1. BaPbSn2F8, neutral F vacancy (site 4 of 4) in a sheet, 24-atom cell: PBE (remark: doubtful) E_vac − E_CBM 2.3 eV
2. Al5As3P2 (#119), (100) slab, film thickness 7.9 Å: PBEsol E_vac − E_CBM 4.4 eV
3. rhombohedral molybdenum disulfide, sheet, N = 3 layers: r2SCAN+D3(BJ) (remark: doubtful) E_vac − E_CBM 4.5 eV; vs measured: MoS2 (P63/mmc): electron affinity 4 eV
4. MgO4Sn3 (#25), sheet, N = 2 layers: PBE+D2 (remark: doubtful) E_vac − E_CBM 3.6 eV